HSE06 + SOC run on orthorhombic Sr₄Bi₂S (Cmce), electron transport finished: highest power factor over relaxation time (with a coefficient of at least 100 microvolt per K, 900 K) = 11 ×10¹⁰ W/(m K² s)
HSE06 run on triclinic TeSe (P1), substitutional F on the Se site (FSe), 1a (0.5, 0.23, 0.68) finished: transition level above valence band (+1/0) = 0.52 eV, transition level below conduction band (+1/0) = 0.50 eV, transition level above valence band (0/-1) = 0.57 eV, transition level below conduction band (0/-1) = 0.45 eV
r2SCAN with HSE06 band edges run on hexagonal BaGeTeO₆ (P6̄c2), antisite Te on the Ge sublattice (TeGe), growth conditions most conducive to defect formation (remark: further charges may be stable) finished: formation energy with Fermi level in mid gap = 0.60 eV
r2SCAN+rVV10 run on YSbTe (P4/nmm) finished: formation energy = -1.3 eV/atom
r²SCAN run on cubic LuNi₄Sn (F4̄3m) finished: lowest plasmon = 15.24 eV
r²SCAN run on monoclinic La₈CoIrPd₂ (P2/m) finished: quadrupole coupling size (Ir) = 442 MHz, highest NQR line (Ir) = 249 MHz
r2SCAN with HSE06 band edges run on triclinic BaV₈O₂₁ (P1̄), substitutional La on the Ba site (La_Ba), growth conditions most conducive to defect formation (remark: further charges may be stable) finished: formation energy with Fermi level at valence band top (charge +1) = -1.07 eV, formation energy with Fermi level at valence band top (charge 0) = 1.30 eV
r2SCAN with HSE06 band edges run on beta-silicon nitride (P6₃/m), substitutional Gd on the Si site (GdSi), growth conditions most conducive to defect formation finished: formation energy with Fermi level at valence band top (charge 0) = 5.38 eV, formation energy with Fermi level at valence band top (charge -1) = 6.65 eV